Task: estimate the r2SCAN+rVV10 result for a surface Rh atom (bonded to 9 Rh, and to Cl and Hf of the adsorbate; 0.1 Å above the adsorbate-free surface's top heavy atom; one of 2 alike) beside intact adsorbed HfCl4 on bare (111)-oriented rhodium surface (adsorbed at an areal density of 1.01/nm²).
Answer: shortest Rh–Rh bond length 2.66 Å, length of the longest rhodium–rhodium bond 2.80 Å, r(Rh_surf–Cl_ads) 2.43 Å and r(Rh_surf–Hf_ads) 2.91 Å